K6Na6Bi3Sb [Cm] | HSE06 (remark: doubtful: it includes the strain energy of another functional's geometry) | energy of mixing from K3Na3Bi2 and K3Na3Sb2 in the P3m1 structure 1.471 meV/atom